## Ag at the Σ7 symmetric tilt grain boundary with [0001] tilt axis and (21-30) boundary plane in hcp Ru, solute swapped for a Ru atom 2.3 Å from the plane of the boundary, one per 0.61 nm² of boundary area
r2SCAN results
remark: this method missed its lab check
segregation energy ΔE_seg from a bulk Ru substitutional site (negative if bound): -0.60 eV